{"compound": "ScCl", "space_group": "R-3m", "method": "r²SCAN+rVV10", "remark": "the magnetic order is undecided", "net magnetic moment μ [Bohr magnetons per atom]": 0.42}
{"compound": "slaked lime", "space_group": "R-3m", "method": "r²SCAN+rVV10", "net magnetic moment μ [Bohr magnetons per atom]": 0.00}
{"compound": "LiPdCuH2", "space_group": "P3m1", "method": "r²SCAN", "net magnetic moment μ [Bohr magnetons per atom]": 0.00}
{"compound": "potassium hexachloroniobate(V)", "space_group": "F-43m", "method": "r²SCAN+rVV10", "net magnetic moment μ [Bohr magnetons per atom]": 0.00}